Q: What does HSE06 give for AsRb3Se4 (Pnma, #62)?
A: The atomic volume is 36 Å^3/atom.